Calculated properties

Ag2SnTeSe2 (Cmc21) by r2SCAN+rVV10 -> formation energy -0.20 eV/atom
HfZr2N4 (I-42d) by r²SCAN -> formation energy -1.76 eV/atom
CsSc9Te12 (P-31m) by r2SCAN+rVV10 -> formation energy -1.42 eV/atom
FeW7Se15S (Cm) by r2SCAN+rVV10 -> formation energy -0.53 eV/atom
Sc2NiGe6 (Cmce) by BEEF-vdW -> formation energy -0.41 eV/atom
FeB3 (Pmm2) by r²SCAN -> formation energy -0.07 eV/atom
Pb2ZrO6 (Pbcn) by r²SCAN -> formation energy -1.87 eV/atom
LiRu16Zn2Al (C2/m) by r²SCAN -> formation energy -0.04 eV/atom
Ti11N13 (Fmmm) by r²SCAN -> formation energy -1.78 eV/atom
MgCdSe2 (I-42d) by r2SCAN+rVV10 -> formation energy -1.09 eV/atom
SiBCP (Pmn2_1) by r2SCAN+rVV10 -> formation energy -0.34 eV/atom
hafnium tungstate (P-31c) by r2SCAN+rVV10 -> formation energy -2.68 eV/atom
Ni6Al2O9 (R-3) by HSE06 -> formation energy -1.93 eV/atom
Ti2Nb4N3Cl5F (Cm) by r2SCAN+D4 -> formation energy -1.70 eV/atom
CoTe3 (R-3) by r²SCAN -> formation energy -0.02 eV/atom
La2Co (I4/mcm), no spin by r²SCAN -> formation energy 0.13 eV/atom